Calculated properties

Formula & Space group & System & Functional & Remark & Ionization potential [eV] \\
\hline
rhombohedral MgPb$_3$S$_2$Se$_2$(11$\bar{2}$0) surface & R3m & 4.1 Å thick film & HSE06 & - & 5.6 \\
Ta2RuNiSn2 & I-42d & (110) surface, 4.3 Å film & HSE06 & doubtful & 4.4 \\
MgS2 & Pa-3 & (001) surface, 9.1 Å film & mTASK & - & 5.8 \\
monoclinic ScBiS$_3$(100) surface & P2$_1$/m & 6.1 Å thick film & PBEsol & - & 5.9 \\
YO2 & C2/m & (010) surface, 3.7 Å film & vdW-DF2 & - & 5.0 \\
trigonal CaAlSiH(11$\bar{2}$0) surface & P3m1 & 4.1 Å thick film & LDA & - & 4.2 \\
rhombohedral BaOsF$_6$(11$\bar{2}$0) surface & R$\bar{3}$ & 7.5 Å thick film & r2SCAN & - & 5.6 \\
monoclinic Cs$_2$PbSbH(010) surface & P2$_1$/m & 13.9 Å thick film & r2SCAN+rVV10 & - & 2.7 \\
CuGePS & R3m & (11-20) surface, 3.7 Å film & SOGGA & - & 5.4 \\
orthorhombic GaAl$_2$As$_3$(100) surface & Pmn2$_1$ & 8.0 Å thick film & HSE06 & - & 5.7 \\
tetragonal ordered HgSe$_{0.5}$Te$_{0.5}$(110) surface & I$\bar{4}$2d & 9.0 Å thick film & HSEsol & - & 5.6 \\
trigonal PtSSe & P$\bar{3}$m1 & 2D form, 2 layers thick & rev-vdW-DF2 & doubtful & 6.0 \\
hexagonal LaAuSn(11$\bar{2}$0) surface & P6$_3$mc & 4.8 Å thick film & r2SCAN & - & 3.6 \\
monoclinic La$_4$AuBr$_5$(010) surface & C2/m & 4.1 Å thick film & r2SCAN & - & 2.7 \\
PH4I & P4/nmm & sheet, 1 layer & TASK & - & 6.5 \\
rhombohedral Li$_4$BaBi$_2$(11$\bar{2}$0) surface & R$\bar{3}$m & 12.1 Å thick film & HSE06 & - & 4.0 \\